At the GGA-PBEsol level, SnInNi3Se2 [R-3m] shows a density of states within about 0.4 eV of the Fermi energy of 0.523 states/eV per atom. At the vdW-DF3-opt1 level, LaInAl [P-6m2] (remark: doubtful: it includes the strain energy of another functional's geometry) shows an enthalpy of formation of -0.50 eV/atom. According to GGA-PBEsol, the neutral point defect V(W) (site 1 of 3) in Mo5W3N4 [Pmm2] (24 atoms per supercell, pure elements as reference) has a formation energy E_f of 0.87 eV. At the DD-r2SCANH+SOC level, tetragonal zircon BVO shows a computed largest gap near EF of 3.972 eV and a computed highest occupied to lowest unoccupied eigenvalue gap of 3.972 eV.